| Formula | Case | Theory | Remark | Result |
|---|---|---|---|---|
| Al1 N1 | interstitial C atom, charge 0, spin 1, about Cs symmetry, nucleus: N with 4 Al at 1.86 to 1.90 Å, 2.98 Å from the atom with the most spin, mean of 2 alike | PBEsol on HSE06 geometries | the ground state is unsure | isotropic ¹⁴N hyperfine coupling a 4.77 MHz; axial ¹⁴N hyperfine coupling b (A∥ = a + 2b) 0.83 MHz; quadrupole coupling eQVzz/h of ¹⁴N -0.42 MHz; net spin on the atom (in its Voronoi cell) 0.032 electrons |
| beta-Si₃N₄ | complex formed by a C dopant on a Si site and a C dopant on a N site, charge +2, spin 1/2, on the N site with 3 Si at a mean 1.73 Å, about Cs symmetry, nucleus: N with 3 Si at 1.73 to 1.76 Å, 3.04 Å from the atom with the most spin, mean of 2 alike | HSE06 | - | isotropic ¹⁴N hyperfine coupling a 2.93 MHz; axial ¹⁴N hyperfine coupling b (A∥ = a + 2b) 1.16 MHz; quadrupole coupling eQVzz/h of ¹⁴N -1.99 MHz; field-gradient asymmetry η 0.03; net spin on the atom (in its Voronoi cell) 0.021 electrons; net s spin on the atom (in its PAW sphere) 0.001 electrons |